{"formula": "AlN (0001)–TiSb interface", "xc": "r²SCAN with HSE06 band edges", "remark": "this method failed its lab check", "electron barrier [eV]": 1.94, "hole barrier [eV]": 3.67}
{"formula": "c-BN (001)–MoN interface", "xc": "r²SCAN with HSE06 band edges", "remark": "this method failed its lab check", "electron barrier [eV]": 3.65, "hole barrier [eV]": 2.13}
{"formula": "Ag (001)/LaAlO₃ (101̄4) interface", "xc": "r²SCAN+rVV10 with HSE06 band edges", "electron barrier [eV]": 1.51}
{"formula": "monoclinic HfS₃ (001) covered by monoclinic Pt₆Si₅ (001)", "xc": "r²SCAN+rVV10 with HSE06 band edges", "remark": "this method failed a lab check: a barrier's change between two metals on one substrate", "electron barrier [eV]": 0.15, "hole barrier [eV]": 1.79}
{"formula": "amorphous Al₀.₈Nb₀.₂O₁.₇ on a 4H-SiC substrate", "xc": "r²SCAN with hybrid band edges", "remark": "a learned potential made the glass; this method failed a lab check: barrier for electrons", "electron barrier [eV]": 0.598}
{"formula": "AlSb (001)–Nb₃Ir interface", "xc": "r²SCAN with HSE06 band edges", "remark": "this method failed its lab check", "electron barrier [eV]": 1.03, "hole barrier [eV]": 0.55}
{"formula": "ZnSe (001)–YGa₂ interface", "xc": "r²SCAN with HSE06 band edges", "remark": "this method failed its lab check", "electron barrier [eV]": 0.71, "hole barrier [eV]": 1.58}
{"formula": "InAlAs₂ (001)–TiIr interface", "xc": "r²SCAN with HSE06 band edges", "remark": "this method failed its lab check", "electron barrier [eV]": 0.44, "hole barrier [eV]": 0.92}
{"formula": "InP (001)–Sc₅Si₃ interface", "xc": "r²SCAN with HSE06 band edges", "remark": "this method failed its lab check", "electron barrier [eV]": 0.22, "hole barrier [eV]": 1.12}
{"formula": "O-terminated diamond (110)–VPt₃ interface", "xc": "r²SCAN with HSE06 band edges", "remark": "this method failed its lab check", "electron barrier [eV]": 3.39, "hole barrier [eV]": 1.90}
{"formula": "SiGe (110)–VSn₂ interface", "xc": "r²SCAN with HSE06 band edges", "remark": "this method failed its lab check", "electron barrier [eV]": 0.82, "hole barrier [eV]": 0.21}
{"formula": "I4/mmm ZrH2(112) on Ima2 Ca2Al2O5(110)", "xc": "r²SCAN+rVV10 with HSE06 band edges", "remark": "this method failed a lab check: a barrier's change between two metals on one substrate", "electron barrier [eV]": 1.37, "hole barrier [eV]": 3.91}
{"formula": "hexagonal BN (0001) covered by L12 ScRh₃ (110)", "xc": "r²SCAN+rVV10 with HSE06 band edges", "remark": "this method failed a lab check: a barrier's change between two metals on one substrate", "electron barrier [eV]": 2.32, "hole barrier [eV]": 3.20}
{"formula": "Sc on GaSb(110)", "xc": "r²SCAN with HSE06 band edges", "remark": "this method failed a lab check: a barrier's change between two contacts on one III–V crystal; this method failed a lab check: a barrier's change between two nitrides or other such compounds on Si or Ge", "electron barrier [eV]": 0.29, "hole barrier [eV]": 0.24}
{"formula": "P4/nmm ZrSiS(001) on C2/c Y2MoO6(100)", "xc": "r²SCAN+rVV10 with HSE06 band edges", "remark": "this method failed a lab check: a barrier's change between two metals on one substrate", "electron barrier [eV]": 0.45, "hole barrier [eV]": 2.88}
{"formula": "ZrNi2Ga on CdS(0001)", "xc": "r²SCAN with HSE06 band edges", "remark": "this method failed its lab check", "electron barrier [eV]": -0.44, "hole barrier [eV]": 2.61}
{"formula": "Ge (001)–Pd₃P interface", "xc": "r²SCAN with HSE06 band edges", "remark": "this method failed its lab check", "electron barrier [eV]": 0.65, "hole barrier [eV]": 0.00}
{"formula": "Ta (110)/YTaO₄ (1̄11) interface", "xc": "r²SCAN+rVV10 with HSE06 band edges", "electron barrier [eV]": 1.69}
{"formula": "monoclinic Ga₂Se₃ (010) covered by tetragonal TiAl (110)", "xc": "r²SCAN+rVV10 with HSE06 band edges", "remark": "this method failed a lab check: a barrier's change between two metals on one substrate", "electron barrier [eV]": 0.79, "hole barrier [eV]": 1.27}
{"formula": "single-layer α-In₂Se₃ (octahedral In down) in contact with Td-MoTe₂", "xc": "r²SCAN+rVV10 with HSE06 band edges", "remark": "this method failed a lab check: a barrier's change between two contacts, against spectra", "electron barrier [eV]": -0.18, "hole barrier [eV]": 1.718}
{"formula": "Im-3m Cr(100) on I4/mmm Sr4P2O(001)", "xc": "r²SCAN+rVV10 with HSE06 band edges", "remark": "this method failed a lab check: a barrier's change between two metals on one substrate", "electron barrier [eV]": -0.07, "hole barrier [eV]": 1.98}
{"formula": "PtGe2 on InAlP2(110)", "xc": "r²SCAN with HSE06 band edges", "remark": "this method failed a lab check: a barrier's change between two contacts on one III–V crystal; this method failed a lab check: a barrier's change between two nitrides or other such compounds on Si or Ge", "electron barrier [eV]": 1.41, "hole barrier [eV]": 0.82}
{"formula": "Si (001)–BaSi interface, with As segregated at the interface", "xc": "r²SCAN with HSE06 band edges", "remark": "this method failed its lab check", "electron barrier [eV]": 0.37, "hole barrier [eV]": 0.75}
{"formula": "trigonal HfS₂ (0001) covered by cubic CoSi₂ (111)", "xc": "r²SCAN+rVV10 with HSE06 band edges", "remark": "this method failed a lab check: a barrier's change between two metals on one substrate", "electron barrier [eV]": 0.23, "hole barrier [eV]": 1.61}
{"formula": "Nb5Sb4 on CdSe(0001)", "xc": "r²SCAN with HSE06 band edges", "remark": "this method failed its lab check", "electron barrier [eV]": -0.19, "hole barrier [eV]": 1.61}
{"formula": "Pm-3m FeCo(110) on Pnma SrZrO3(001)", "xc": "r²SCAN+rVV10 with HSE06 band edges", "remark": "this method failed a lab check: a barrier's change between two metals on one substrate", "electron barrier [eV]": 0.94, "hole barrier [eV]": 4.37}
{"formula": "Co (0001)/Ca-terminated CaTiO₃ (010) interface", "xc": "r²SCAN+rVV10 with HSE06 band edges", "electron barrier [eV]": 0.96}
{"formula": "Si (110)–SrSi interface, with Te segregated at the interface", "xc": "r²SCAN with HSE06 band edges", "remark": "this method failed its lab check", "electron barrier [eV]": 0.52, "hole barrier [eV]": 0.60}
{"formula": "trigonal SnSe₂ (0001) covered by monoclinic TaAs₂ (100)", "xc": "r²SCAN+rVV10 with HSE06 band edges", "remark": "this method failed a lab check: a barrier's change between two metals on one substrate", "electron barrier [eV]": 0.13, "hole barrier [eV]": 1.14}
{"formula": "cubic CdTe (110) covered by TiSi₂ (001) (Cmcm)", "xc": "r²SCAN+rVV10 with HSE06 band edges", "remark": "this method failed a lab check: a barrier's change between two metals on one substrate", "electron barrier [eV]": 0.18, "hole barrier [eV]": 1.11}
{"formula": "perovskite SrBiO₃ (010) covered by antiperovskite Ti₃AlN (110)", "xc": "r²SCAN+rVV10 with HSE06 band edges", "remark": "this method failed a lab check: a barrier's change between two metals on one substrate", "electron barrier [eV]": -0.20, "hole barrier [eV]": 1.29}
{"formula": "single-layer antimonene in contact with VN (100)", "xc": "r²SCAN+rVV10 with HSE06 band edges", "remark": "this method failed a lab check: a barrier's change between two contacts, against spectra", "electron barrier [eV]": 0.441, "hole barrier [eV]": 1.028}